Calculated properties

Si(100)-(2×1):NH2,H (one pair per dimer, NH2 confined to one side of the dimer row), reaction [C4H9S]* + Ru(tmm)(CO)3 → [C4H9S]Ru(tmm)(CO)2* + CO (Ru(tmm)(CO)3 = tricarbonyl(trimethylenemethane)ruthenium) at a full inhibitor layer of butanethiol (bound by BuSH + NH2* → C4H9S* + NH3; 3.4 per nm²), 1.18 nm² surface unit cell, gas-phase pressure of 10 Pa
functional: transition-state theory on HSE06-D3(BJ)//r²SCAN+rVV10
remark: not checked against measurements; a spectator ligand has slipped on or left its metal; an unconfirmed saddle; with estimated vibrations
log10 of the site-normalised net rate (s⁻¹) at 150 °C, parallel reactions not considered: -21.1
log10 of the site-normalised net rate (s⁻¹) at 250 °C, parallel reactions not considered: -17.1
log10 of the site-normalised net rate (s⁻¹) at 350 °C, parallel reactions not considered: -14.3

W(110) (clean surface), MoCl5 adsorbed on a full inhibitor layer of phenol (bound by phenol → C6H5O* + ½ H2; 2.7 per nm²), cell footprint 1.48 nm²
functional: rev-vdW-DF2//r²SCAN+rVV10
remark: not checked against measurements
E_ads of the molecule (negative = bound): -1.66 eV

non-crystalline SiO2 with 4.1 surface OH groups per square nanometer, reaction O-H* + GaCl3 → O-GaCl2* + HCl at a full inhibitor layer of (dimethylamino)trimethylsilane (bound by SiMe3(NMe2) + H* → SiC3H9* + C2H7N; 2.8 per nm²), less one molecule per cell,, 1.45 nm² surface unit cell, gas-phase pressure of 10 Pa
functional: transition-state theory on rev-vdW-DF2//r²SCAN+rVV10
remark: not checked against measurements; one patch of a glass that a learned potential made; the slab has a lower form; with estimated vibrations
log10 of the site-normalised net rate (s⁻¹) at 150 °C, parallel reactions not considered: 0.1
log10 of the site-normalised net rate (s⁻¹) at 250 °C, parallel reactions not considered: -0.1
log10 of the site-normalised net rate (s⁻¹) at 350 °C, parallel reactions not considered: -0.2

non-crystalline Al2O3 with 7.2 surface OH groups per square nanometer, reaction GeCl4 → GeCl3* + Cl* (with one of the surface's OH pulled off it and onto the Ge, so that the unit has no bond to the surface), 1.11 nm² surface unit cell, gas-phase pressure of 10 Pa
functional: transition-state theory on HSE06-D3(BJ)//r²SCAN+rVV10
remark: r2SCAN+rVV10 missed its lab check on sticking probabilities; a lower path may exist; includes a surface proton's move; one patch of a glass that a learned potential made; the saddle may be that of another motion; the slab has a lower form; with estimated vibrations
log10 of the first-order rate constant for reaction of the adsorbed species, in s⁻¹, at 250 °C: 4.3

clean TiN(100) surface, reaction TiCl4 → TiCl3* + Cl* at a full inhibitor layer of acetylacetone (enol) (bound by Hacac → C5H7O2* + ½ H2; 3.4 per nm²), less one molecule per cell,, 1.78 nm² surface unit cell, gas-phase pressure of 10 Pa
functional: transition-state theory on rev-vdW-DF2//r²SCAN+rVV10
remark: not checked against measurements; from a constrained structure, not a true saddle; the adsorbed precursor is ionized, so this holds only at about one per cell; the rate leaves out the wait in a deeper state, so may be far too fast; the top may be a constrained point on the way into the layer; with estimated vibrations
Arrhenius activation energy of the reaction from the adsorbed state at 250 °C: 0.27 eV
log10 of the first-order rate constant for reaction of the adsorbed species, in s⁻¹, at 250 °C: 8.9

Pt(111) (clean surface), methoxo(methyl)bis(methylcyclopentadienyl)hafnium adsorbed, 1.07 nm² surface unit cell, gas-phase pressure of 10 Pa
functional: transition-state theory on r²SCAN+rVV10
remark: its electronic state is in doubt
lg θ_eq for molecular adsorption at 250 °C, with no reactions considered: 0.0

amorphous Si3N4 slab terminated by F (4.3 per nm²) and NH (4.3 per nm²), reaction RuCp2 → Ru(C5H5)* + C5H5* (opening one of the surface's Si-N bonds; RuCp2 = bis(cyclopentadienyl)ruthenium), 1.16 nm² surface unit cell, gas-phase pressure of 10 Pa
functional: transition-state theory on optB88-vdW//r²SCAN+rVV10
remark: r2SCAN+rVV10 missed its lab check on sticking probabilities; a higher saddle may lie on the way; crowded by its periodic images; its edge-sharing tetrahedra may be unusually reactive; one patch of a glass that a learned potential made; the product can fall back, so it assumes a further step that takes 1 s; the saddle covers only part of the step; the slab has a lower form; with estimated vibrations
log10 of the site-normalised net rate (s⁻¹) at 150 °C, parallel reactions not considered: -32.0
log10 of the site-normalised net rate (s⁻¹) at 250 °C, parallel reactions not considered: -28.3
log10 of the site-normalised net rate (s⁻¹) at 350 °C, parallel reactions not considered: -25.8
log10 of the site-normalised net rate (s⁻¹) at 450 °C, parallel reactions not considered: -24.0

bare Ru(0001), reaction RuO4 → RuO4* (between the inhibitors) at a full inhibitor layer of 1-octanethiol (bound by OctSH → C8H17S* + ½ H2; 5.7 per nm²), 1.57 nm² cell
functional: rev-vdW-DF2//r²SCAN+rVV10
remark: not checked against measurements; the inhibitors move aside, over an unknown barrier; the top may be a constrained point on the way into the layer
E_TS relative to the separated reactants: 0.34 eV

OH-terminated hexagonal La2O3(0001) at a coverage of 10.0 OH nm⁻², MoO2Cl2 adsorbed on a full inhibitor layer of aniline (bound by aniline + OH* → C6H6N* + H2O; 3.3 per nm²), less one molecule per cell,, 1.20 nm² surface unit cell, gas-phase pressure of 10 Pa
functional: transition-state theory on rev-vdW-DF2//r²SCAN+rVV10
remark: not checked against measurements; the slab has a lower form; the surface has many forms, and lower ones may exist; with estimated vibrations
lg θ_eq for molecular adsorption at 400 °C, with no reactions considered: -5.0

aminated monoclinic HfO2(001), with 3.8 bridging NH2 and 3.8 bridging OH per nm², Mo(CO)6 adsorbed, 1.06 nm² cell
functional: r²SCAN+rVV10
remark: not checked against measurements; the slab has a lower form
E_ads of the molecule (negative = bound): -0.64 eV

amorphous TiO2 with 4.1 OH per nm², carrying the product of O-H* + Ru(cymene)(chd) → O-Ru(cymene)(chd·H)*, H2 adsorbed, 1.46 nm² cell, gas at 10 Pa
functional: transition-state theory on optB88-vdW//r²SCAN+rVV10
remark: not checked against measurements; one patch of a glass that a learned potential made
lg θ_eq for molecular adsorption at 250 °C, with no reactions considered: -7.6

amorphous Ta2O5 with 4.7 OH per nm², (1,3-cyclohexadiene)(p-cymene)ruthenium adsorbed, 1.27 nm² cell
functional: transition-state theory on rev-vdW-DF2//r²SCAN+rVV10
remark: not checked against measurements; one patch of a glass that a learned potential made; the slab has a lower form
Arrhenius activation energy E_a,des for desorption of the intact molecule, T = 250 °C: 1.07 eV
decadic logarithm of the molecular desorption rate constant in s⁻¹ at 150 °C: 6.3
decadic logarithm of the molecular desorption rate constant in s⁻¹ at 250 °C: 8.7
decadic logarithm of the molecular desorption rate constant in s⁻¹ at 350 °C: 10.4
decadic logarithm of the molecular desorption rate constant in s⁻¹ at 450 °C: 11.6

hydroxylated (0001) surface of wurtzite ZnO with 5.6 bridging OH groups per nm², reaction HfCl4 → HfCl3* + Cl* at a full inhibitor layer of (dimethylamino)trimethylsilane (bound by SiMe3(NMe2) + H* → SiC3H9* + C2H7N; 2.8 per nm²), less one molecule per cell,, 1.44 nm² surface unit cell, gas-phase pressure of 10 Pa
functional: transition-state theory on optB88-vdW//r²SCAN+rVV10
remark: not checked against measurements; the polar slab has an unscreened field; with estimated vibrations
log10 of the first-order rate constant for reaction of the adsorbed species, in s⁻¹, at 250 °C: 7.4

disordered RuO2 layer on Ru(0001), with 3.8 OH per nm² (a model of ruthenium's native oxide), reaction O-H* + Mo(NtBu)2(NMe2)2 → O-Mo(NtBu)(NHtBu)(NMe2)2* (Mo(NtBu)2(NMe2)2 = bis(tert-butylimido)bis(dimethylamido)molybdenum), 1.57 nm² cell, gas at 10 Pa
functional: transition-state theory on r²SCAN+rVV10
remark: this method missed its lab check on sticking probabilities; a structure isn't fully relaxed; includes a change of the surface's moments; its electronic state is in doubt; one patch of a glass that a learned potential made; with estimated vibrations
log10 of the prefactor of the reaction from the adsorbed state in s⁻¹ at 250 °C: 12.8
log10 of the first-order rate constant for reaction of the adsorbed species, in s⁻¹, at 250 °C: 2.0

bare cubic TaN(100), distorted, pentakis(dimethylamido)tantalum adsorbed on a full inhibitor layer of acetic acid (bound by AcOH → C2H3O2* + ½ H2; 5.2 per nm²), 1.54 nm² cell
functional: optB88-vdW//r²SCAN+rVV10
remark: not checked against measurements; its electronic state is in doubt; the ideal slab's distortion is peculiar to this cell
E_ads of the molecule (negative = bound): -0.76 eV

Si0.5Ge0.5(100), with OH on each dimer's Si and H on its Ge, on alternate sides of the row, reaction Ge-H* + Ru(tmm)(CO)3 → Ge-Ru(CO)3(tmm·H)* (Ru(tmm)(CO)3 = tricarbonyl(trimethylenemethane)ruthenium) at a full inhibitor layer of (dimethylamino)trimethylsilane (bound by SiMe3(NMe2) + H* → SiC3H9* + C2H7N; 3.3 per nm²), 1.22 nm² cell
functional: r²SCAN+rVV10
remark: not checked against measurements; a structure isn't fully relaxed; from a constrained structure, not a true saddle; one random arrangement of the alloy
E_TS relative to the separated reactants: 4.13 eV
activation barrier relative to the adsorbed state: 4.61 eV
change in transition-state energy on inhibition, inhibited minus uninhibited, most favourable site on each surface: 3.08 eV

clean (010) surface of orthorhombic NiSi (Pnma, b < a and b < c), reaction HfCp(NMe2)3 → C11H22HfN3* + H* (by C-H scission; HfCp(NMe2)3 = (cyclopentadienyl)tris(dimethylamido)hafnium), cell footprint 1.13 nm²
functional: RPBE//r²SCAN+rVV10
remark: r2SCAN+rVV10 missed its lab check on barriers; crowded by its periodic images; the slab has a lower form
activation barrier relative to the adsorbed state: 1.62 eV
E_TS relative to the separated reactants: 2.50 eV

Cu2O(100) with 5.6 bridging OH per nm² (a model of copper's native oxide), carrying the product of Mo(cht)(CO)3 → Mo(cht)(CO)2* + CO, H2 adsorbed, 1.43 nm² cell
functional: r²SCAN+rVV10
remark: the reference surface relaxed to a lower form
change in the cell's dipole moment on adsorption (positive if its positive end points outward): 0.00 e Å
ΔZPE for adsorption: 0.05 eV
harmonic adsorption entropy at 250 °C and 1 bar: -69 J/(mol K)

Cu(111) (clean surface), tricarbonyl(1,3-cyclohexadiene)ruthenium adsorbed on a full inhibitor layer of pyridine (bound by pyridine → C5H4N* + ½ H2; 4.7 per nm²), 1.48 nm² surface unit cell, gas-phase pressure of 10 Pa
functional: transition-state theory on optB88-vdW//r²SCAN+rVV10
remark: not checked against measurements; with estimated vibrations
lg θ_eq for molecular adsorption at 250 °C, with no reactions considered: -9.5

Mo(110), with half a layer of O in threefold hollows (2×1), MoO2Cl2 adsorbed on a full inhibitor layer of (dimethylamino)trimethylsilane (bound by SiMe3(NMe2) → SiC3H9* + C2H6N*; 1.1 per nm²), less one molecule per cell,, 1.82 nm² cell
functional: r²SCAN+rVV10
nearest-neighbour distance from the molecule's O to surface Mo: 2.05 Å
nearest-neighbour distance from the molecule's Mo to surface O: 2.04 Å
height of the precursor Mo atom above the topmost heavy atom of the undisturbed layer: -1.1 Å
q_Bader of the adsorbed molecule: -0.74 e

wurtzite CoO(0001) with 5.7 bridging OH per nm² (a model of cobalt's native oxide), reaction Ru(EtCp)2 → C14H17Ru* + H* (by C-H scission, and then H2O leaves to the gas; Ru(EtCp)2 = bis(ethylcyclopentadienyl)ruthenium) at a full inhibitor layer of 3-hexyne (bound by hexyne + H* → C6H11*; 2.8 per nm²), 1.40 nm² cell
functional: rev-vdW-DF2//r²SCAN+rVV10
remark: not checked against measurements; from a constrained structure, not a true saddle; the highest top is that of the by-product's leaving; the true top may be higher; this method nearly closes the oxide's gap
E_TS relative to the separated reactants: 2.15 eV
activation barrier relative to the adsorbed state: 2.72 eV
energy of an earlier top, at which the bonds change (relative to the separated reactants): 2.09 eV

amorphous MoO3 slab with a surface OH density of 4.1 per nm², modeling the native oxide on molybdenum, reaction [C2H5O]* + HfCl4 → Cl* + [C2H5O]HfCl3 at a full inhibitor layer of ethanol (bound by EtOH + OH* → C2H5O* + H2O; 3.4 per nm²), less one molecule per cell,, cell footprint 1.46 nm²
functional: optB88-vdW//r²SCAN+rVV10
remark: not checked against measurements; in the adsorbed product the ligand only bridges to the surface; one patch of a glass that a learned potential made; other bonds change too
E(adsorbed products) − E(separated reactants): -1.64 eV

hydroxylated monoclinic ZrO2(-111), with 4.5 bridging OH per nm², reaction C2H5O* + H2 → EtOH + H* at a full inhibitor layer of ethanol (bound by EtOH + OH* → C2H5O* + H2O; 4.5 per nm²), 1.33 nm² cell
functional: r²SCAN+rVV10
remark: this method missed its lab check on layers' densities and losses
activation barrier relative to the adsorbed state: 1.33 eV
E_TS relative to the separated reactants: 1.21 eV
E(adsorbed products) − E(separated reactants): 0.88 eV
reaction energy between isolated reactants and isolated products: 2.04 eV
desorption energy of the gaseous by-product: 1.17 eV

SiC (4H polytype, (0001) surface, one OH bound to each top Si), reaction Mo(PhEt)2 → Mo(PhEt)* + PhEt (Mo(PhEt)2 = bis(ethylbenzene)molybdenum), cell footprint 0.98 nm²
functional: r²SCAN+rVV10
remark: this method missed its lab check on barriers; a lower path may exist; crowded by its periodic images; on the hexagonally stacked one of this polytype's two terraces; the path was followed in a higher electronic state; the saddle covers only part of the step; the saddle may be that of another motion
E_TS relative to the separated reactants: 1.41 eV